Mn-Ni compound MnNi$_{3}$ (space group I4/mmm, tetragonal), (100) slab, 7.0 Å thick film by MEAM (force field) -> surface energy 1.9 J/m²
orthorhombic NiMnGe(010) slab (space group Pnma, orthorhombic), 3.6 Å thick film by N12 (remark: doubtful: it includes the strain energy of another functional's geometry) -> surface energy 2.0 J/m²
IrF$_{3}$ (iridium fluoride) (space group R$\bar{3}$c, rhombohedral), (11$\bar{2}$0) slab, 4.9 Å thick film by r2SCAN+SOC (remark: doubtful: it includes the strain energy of another functional's geometry) -> surface energy 1.3 J/m²
W$_{2}$VGeSi$_{5}$(110) slab (space group I4mm, tetragonal), 4.5 Å thick film by PET-OMat-S (machine-learned potential) -> surface energy 1.9 J/m²